Computed values

TaNbO4 (space group P21/c), +3% uniaxial strain along [100], other dimensions held by GGA-PBE → density of states within about 0.4 eV of the Fermi level 0.440 states/eV per atom
Mo2 Re1 S8 Ti1 (space group P-6m2, no. 187) by rev-vdW-DF2 (remark: doubtful) → density of states within about 0.4 eV of the Fermi level 0.295 states/eV per atom, spin polarisation near the Fermi level 16.55 %
Hf3 N7 Zr4 (space group C2/m, no. 12) by LDA → density of states within about 0.4 eV of the Fermi level 0.298 states/eV per atom
O3 Pb1 Ru1 (space group Imma, no. 74) by GGA-PBE → density of states within about 0.4 eV of the Fermi level 0.626 states/eV per atom, spin polarisation near the Fermi level -19.87 %, largest spin moment on one atom 0.847 μB